the gas-phase dissociative electron attachment e⁻ + SiMe2(NH2)2 → SiMe(NH2)2⁻ + CH3 / PBE0-D3(BJ)//ωB97X-D3(BJ) (remark: not checked against measurements) / thermochemical threshold energy at 0 K: 3.18 eV
dissociative attachment process e + CoOBr2 → Br⁻ + CoOBr in the gas phase / r2SCAN-D4//ωB97X-D3(BJ) (remark: not checked against measurements; the double hybrid and the other functionals disagree) / thermochemical threshold energy at 0 K: -1.34 eV